DFT results

Crystal, Space group, Theory, Result
K2LiAgF6, #225, r2SCAN, total magnetic moment per atom 0.0 Bohr magnetons per atom
Mg2ScAlS5, #164, r2SCAN, E_form -1.7 eV atom⁻¹